{"compound": "C dangling bond (backed by three Si) with added OH near the interface of SiO2 on the polar faces of 4H-SiC", "system": "0.9 Å deep in 4H-SiC, interface 2, C-face (000-1) 4H-SiC/SiO2", "method": "HSE06", "remark": "one site in one model; the site was built around H, so may be tight; a lower structure may be missing; not checked against measurements", "passivation reaction energy (negative if exothermic) exchanging atoms with O2 molecules and H2 molecules (Fermi level at mid-gap of 4H-SiC) [eV]": -2.83, "passivation reaction energy (negative if exothermic) from H2O, releasing 1/2 H2 (Fermi level at mid-gap of 4H-SiC) [eV]": -0.21}
{"compound": "Si dangling bond (backed by two O and one Si) with added OH near the interface of SiO2 on Si(110)", "system": "1.4 Å from interface 1 on the amorphous SiO2 side", "method": "HSE06", "remark": "one site in one model; the site was built around H, so may be tight; a lower structure may be missing; not checked against measurements", "passivation reaction energy (negative if exothermic) exchanging atoms with O2 molecules and H2 molecules (Fermi level at mid-gap of Si) [eV]": -4.94, "reaction energy for passivation by H2O with release of 1/2 H2 (E_F at Si mid-gap, negative = exothermic) [eV]": -2.33}
{"compound": "As dangling bond (backed by one Al, one Ga and one In) with added OH near the interface of Al2O3 on As-terminated In0.5Ga0.5As(001)", "system": "bottom As-terminated (001) In0.5Ga0.5As/Al2O3 interface #2, site 0.8 Å into In0.5Ga0.5As", "method": "r2SCAN", "remark": "one site in one model; the defect moves or rebonds away from this site; the site was built around H, so may be tight; a lower structure may be missing; the passivant doesn't stay bonded at the defect; not checked against measurements", "passivation reaction energy (negative if exothermic) exchanging atoms with O2 molecules and H2 molecules (Fermi level at mid-gap of In0.5Ga0.5As) [eV]": -3.06, "passivation reaction energy (negative if exothermic) from H2O, releasing 1/2 H2 (Fermi level at mid-gap of In0.5Ga0.5As) [eV]": -0.57}
{"compound": "SiO2 on Si0.75Ge0.25(001) strained to Si", "system": "Si dangling bond (backed by two Si and one Ge, a model of the Pb1 centre) with added OH near the interface, 1.0 Å into the Si0.75Ge0.25 from interface 1", "method": "HSE06", "remark": "one site in one model; the site was built around H, so may be tight; a lower structure may be missing; not checked against measurements", "passivation reaction energy (negative if exothermic) exchanging atoms with O2 molecules and H2 molecules (Fermi level at mid-gap of Si0.75Ge0.25) [eV]": -3.81, "passivation reaction energy (negative if exothermic) from H2O, releasing 1/2 H2 (Fermi level at mid-gap of Si0.75Ge0.25) [eV]": -1.20}
{"compound": "Si dangling bond (backed by two Si and one O) with added OH near the interface of HfO2/SiO2 on Si(001)", "system": "distance from interface 1 0.6 Å, within Si, upper (001) face adjoining SiO2", "method": "HSE06", "remark": "one site in one model; the site was built around H, so may be tight; a lower structure may be missing; not checked against measurements", "passivation reaction energy (negative if exothermic) exchanging atoms with O2 molecules and H2 molecules (Fermi level at mid-gap of Si) [eV]": -4.43, "reaction energy for passivation by H2O with release of 1/2 H2 (E_F at Si mid-gap, negative = exothermic) [eV]": -1.82}
{"compound": "Ge dangling bond (backed by three Ge) with added OH near the interface of Al2O3 on Ge(001)", "system": "0.5 Å inside the Ge from interface 2, where its bottom (001) surface meets Al2O3", "method": "r2SCAN", "remark": "one site in one model; the site was built around H, so may be tight; a lower structure may be missing; not checked against measurements", "passivation reaction energy (negative if exothermic) exchanging atoms with O2 molecules and H2 molecules (Fermi level at mid-gap of Ge) [eV]": -2.98, "reaction energy for passivation by H2O with release of 1/2 H2 (E_F at Ge mid-gap, negative = exothermic) [eV]": -0.50}